Simulation summary

PBEsol ΔSCF on r²SCAN+rVV10 geometries predicts that a surface Ga atom (bonded to 3 O, and to F of the adsorbate; 1.4 Å below the adsorbate-free surface's top heavy atom) beside intact adsorbed BF3 on amorphous InGaZnO4 bearing 6.9 OH groups per square nanometer (coverage 0.86 per nm²) (remark: its lab check passed, but had no case like this; one small patch, and a learned potential made the glass; the surface is metastable, as it has a lower form; partly dissociated, with a bond stretched by over 18%; its calibration, in a metal, may not carry over; a bond of the surface opens) has a Ga 2p3/2 core-electron binding energy (CEBE) from the adsorbate-free substrate's vacuum level on a scale anchored to one measured line of 1122.51 eV.